1. BaNa2HfSe3S [Cm]: GGA-PBEsol mean electron mass 0.96 m_e
2. D022 NbPd3 [I4/mmm], -1.5% biaxial strain in the (110) plane, other dimensions held: r²SCAN (remark: without LO-TO splitting) top optical phonon 228 cm-1